In₂B₃Sb₅ in Fmm2, 0.5 GPa; LDA; density of states N(E) averaged over approximately EF ± 0.2 eV 0.401 states/eV per atom